First-principles data

[ωB97M-V//ωB97X-D3(BJ)] dissociative electron attachment to gas-phase GeH2FCl yielding GeH2Cl⁻ + F (remark: not checked against measurements): thermochemical threshold energy at 0 K = 3.01 eV